When monoclinic Ni2Cu14Te15 [Pm] is calculated with DFT (PBEsol), the calculated energy gap is 0.00 eV.

When gamma-dicalcium silicate is calculated with hybrid DFT (HSE06), the calculated energy gap is 5.93 eV.

We ran r²SCANh on Al4SbAs3 [P-43m] and found that its calculated energy gap is 1.53 eV.

We ran DFT (r2SCAN) on orthorhombic AuCO3 [Cmcm] and found that its calculated energy gap is 0.24 eV.

When monoclinic barium pentatitanate [P2_1/c] is calculated with hybrid DFT (HSE06), the calculated energy gap is 4.38 eV.

We ran DFT (r2SCAN) on triclinic Be8Se8O33 [P1] and found that its calculated energy gap is 3.36 eV.

When monoclinic GdLi2SiN3 [C2/m] is calculated with hybrid DFT (HSE06), the calculated energy gap is 3.29 eV.

We ran DFT (r2SCAN) on VW4C5 [P63/mmc] and found that its calculated energy gap is 0.00 eV.

We ran hybrid DFT (HSE06) on monoclinic CaSi2O5 [P2_1/c] and found that its calculated energy gap is 6.84 eV.

We ran DD-r²SCANH with spin-orbit coupling on Rb2Zn2ThSeS4 [Cmcm] and found that its calculated energy gap is 2.84 eV.

When monoclinic TiScCs2O3N [P2_1/m] is calculated with hybrid DFT (HSE06), the calculated energy gap is 3.09 eV.

We ran r²SCAN+rVV10 on tetragonal Os2MgCa3NaSi2 [P4/nmm] and found that its calculated energy gap is 0.00 eV.